First-principles data

trigonal IrRu3 (#156), Pt substitutional on Ir (site 2 of 3), 16.7% Pt substitution by DFT-r2SCAN -> lattice parameter along the a axis 2.716 Å, lattice parameter c 25.88 Å, average bond length at the dopant site (12 nearest neighbors) 2.741 Å, ΔV/V (per-atom volumes) 0.364 %